{"compound": "GaN (P63mc) with Bi on 2.78% of the N sites (1.2×10²¹ cm⁻³)", "system": "periodic array of neutral dopants, at the undoped r2SCAN lattice, no spin-orbit coupling", "method": "HSE06 on r2SCAN geometries", "remark": "not checked against measurements", "calculated mean energy of the third-lowest impurity band in the gap (above the valence band edge) [eV]": 1.56, "calculated bottom of the third-lowest impurity band in the gap (above the valence band edge) [eV]": 1.42, "calculated top of the third-lowest impurity band in the gap (above the valence band edge) [eV]": 1.72, "filling of the third-lowest impurity band in the gap [%]": 100, "share on Bi of the third-lowest impurity band in the gap [%]": 35, "share on Bi's neighbors of the third-lowest impurity band in the gap [%]": 19}